Task: estimate the rev-vdW-DF2 result for Fe₂Sb₂O₇ [C2/m, #12] (remark: not the ground state).
Answer: net magnetization 0.75 μB per atom

Q: What does TM give for TiNbCoSi₂ [I-4m2, #119] (at 7.5 gigapascals)?
A: The net magnetization is 0.39 μB per atom.

Task: estimate the optB86b-vdW+U result for CaNi₄O₈ [R-3m, #166] (+1.5% equibiaxial strain in (0001)).
Answer: net magnetization 0.15 μB per atom

Task: estimate the LDA+SOC result for VPt [Pm-3m, #221] (cell parameters taken from VRu).
Answer: net magnetization 0.19 μB per atom

Q: What does PBEsol+SOC give for Cr₂Fe [P-3m1, #164] (at 2.5 gigapascals)?
A: The net magnetization is 0.65 μB per atom.

Task: estimate the SOGGA11 result for GdAsO₄ [I4₁/amd, #141].
Answer: net magnetization 1.17 μB per atom

Task: estimate the rVV10 result for V₃S₂Se₄ [P-3m1, #164] (cell parameters taken from Sn₃S₂Se₄).
Answer: net magnetization 0.38 μB per atom

Task: estimate the PBEsol result for ZrWFe2 [P4/mmm].
Answer: net magnetization 0.44 μB per atom

Q: What does LDA+U give for CaMnSe₂O₈ [C2/m, #12]?
A: The net magnetization is 0.42 μB per atom.

Task: estimate the PBEsol result for MnPt7 [I4/mmm].
Answer: net magnetization 0.00 μB per atom

Q: What does WC give for TiIrCoAl [F-43m] (at 4 GPa)?
A: The net magnetization is 0.25 μB per atom.

Task: estimate the r²SCAN-L result for MnCu₂Ga [P4/mmm, #123] (remark: not the ground state).
Answer: net magnetization 0.79 μB per atom

Q: What does HISS give for VTl₂F₄ [I4/mmm, #139]?
A: The net magnetization is 0.43 μB per atom.

Q: What does r2SCAN give for L12 FePt3 [Pm-3m] (-1.6% biaxial strain in the (001) plane) (remark: not the ground state)?
A: The net magnetization is 1.18 μB per atom.
When unstrained FePt3 (disordered, Fm-3m) is measured, the saturation moment per atom is 1 μB (disordered by plastic deformation, 24.9 at.% Fe).

Task: estimate the HISS result for FeGa [Pm-3m, #221] (remark: doubtful: the run may have ended in a false, metastable or unconverged electronic or spin state).
Answer: net magnetization 1.24 μB per atom

Task: estimate the r2SCAN result for SrMoF6 [C2/m] (-0.75% biaxial strain in the (100) plane) (remark: doubtful: it relaxed to a cell whose proportions differ from the given one's by over 8%).
Answer: net magnetization 0.25 μB per atom

Task: estimate the r2SCAN result for BaCrF₆ [R-3m, #166] (-1% equibiaxial strain in (0001)).
Answer: net magnetization 0.25 μB per atom

Task: estimate the WC result for inverse Heusler Ti₂CoSi (cell parameters taken from Ti₂CoGa).
Answer: net magnetization 0.74 μB per atom

Task: estimate the HSE06 result for CrSnS₂ [R-3m, #166] (remark: not the ground state).
Answer: net magnetization 0.75 μB per atom

Task: estimate the LDA result for YCo₂P₂ [Fmmm, #69].
Answer: net magnetization 0.21 μB per atom

Q: What does rSCAN give for Sr₂ScRuO₆ [Fm-3m, #225] (remark: not the ground state)?
A: The net magnetization is 0.30 μB per atom.

Task: estimate the r²SCAN+rVV10 result for MoCo2 [Fd-3m].
Answer: net magnetization 1.34 μB per atom

Task: estimate the r2SCAN result for Nb2Co5Ni [Cmmm].
Answer: net magnetization 0.62 μB per atom

Q: What does PBEsol give for Cu2Co2PtNi [P4/mmm] (+1% biaxial strain in the (001) plane, other dimensions held)?
A: The net magnetization is 0.68 μB per atom.